| Crystal | Symmetry | System | Method | Result |
|---|---|---|---|---|
| PdCrS2 | R-3m | - | r²SCAN | net moment 0.0 μB/atom |
| InTeBr | P21/c | - | HSE | calculated least direct gap 2.52 eV |
| Nb4Tl2C3 | P-3m1 | - | r²SCAN | bulk modulus 158 GPa |
| CaYO2(NO2) | Cmm2 | - | PBEsol, Reuss's bound at 300 K | Reuss bulk modulus at 300 K by PBEsol 58.1 GPa |
| SrCdOsO5 | C2/c | - | r²SCAN | largest atomic moment 0.77 μB; magnetisation 0.00 T; lead of parallel spins over the best other order -52 meV per magnetic atom |
| Li15Mg2Si3 | R-3m | - | GGA-PBE | volume 16 Å³/atom |
| NbCo3Pt4 | P4/mmm | - | r²SCAN | energy of formation -0.3 eV/atom |
| NaTlHgTe2 | I-4m2 | - | a learned potential, which relaxed it where DFT didn't | volume, as a learned potential alone relaxes it 30.41 Å³ per atom; formation energy, as a learned potential alone relaxes it -0.417 eV per atom; energy above rivals, as a learned potential alone relaxes it 75 meV per atom |
| MnGeTe3 | R-3 | double counting: fixed, kelvin: 600 | PBEsol+DMFT at 600 K with a fixed double counting | magnetic ions' share of the states at the poorer edge of the gap by DMFT, taken as 0 if there is no gap or a wide band sets it 0.0 % |
| NaMn2CrO6 | P63/mcm | - | harmonic phonons (r²SCAN+rVV10, with PBE+U's Born charges) | lowest optical phonon at Γ (negative if imaginary) by r2SCAN 16 cm⁻¹; highest phonon at Γ without the LO shift by r2SCAN 675 cm⁻¹; lowest phonon among the waves that double the cell (negative if imaginary) by r2SCAN 11 cm⁻¹; most imaginary phonon (negative, or 0 if there is none) by r2SCAN 0 cm⁻¹; top of the phonon spectrum by r2SCAN 677 cm⁻¹; mean phonon frequency by r2SCAN 406 cm⁻¹ |
| Zn2GaHf2N5 | R3m | - | r²SCAN+rVV10 | density 8.80 g/cm³; energy above competing phases 7 meV/atom; cohesive energy 5.49 eV/atom |
| SrSiP2 | I-42d | - | r²SCAN+rVV10 | energy of formation -0.8 eV/atom |
| EuIrAs | I4_1md | - | r²SCAN | energy of formation -0.9 eV/atom |
| Rb2MgAu4Te4 | C222 | - | r²SCAN+rVV10 | energy of formation -0.6 eV/atom |
| sodium beryllium borate fluoride (NaBe2(BO3)F2) | C2 | - | HSE | energy of formation -2.9 eV/atom |
| Ba4NI4F | Pnnm | - | r²SCAN+rVV10 | energy of formation -2.1 eV/atom |
| ordered Ba0.5Sr0.5Al4Te7 | Pm | - | r²SCAN+rVV10 | density 4.58 g/cm³; energy above competing phases 45 meV/atom; cohesive energy 3.66 eV/atom |
| CsPbBr3 | C2/m | - | a fit to the RPA's screening (on r²SCAN's bands) | inverse range of the screening 1.12 Å⁻¹ |
| ScFe2Rh5 | I4/mmm | - | GGA-PBE | net moment 0.0 μB/atom |
| NiVO3 | P-1 | - | r²SCAN+U | density 5.32 g/cm³ |
| Rb2ZrI6 | P-3m1 | - | r²SCAN+rVV10 | energy of formation -1.4 eV/atom |
| KNaO | P-62m | - | r²SCAN | density 2.71 g/cm³; energy above competing phases 64 meV/atom; cohesive energy 2.79 eV/atom |
| Ca5IrZn4 | P-1 | - | r²SCAN | net moment 0.0 μB/atom |
| Rb2ZnGeSe4 | I-42m | - | DD-RSH-CAM with spin-orbit coupling | calculated excess of the least direct gap over the band gap by DD-RSH-CAM 0.49 eV |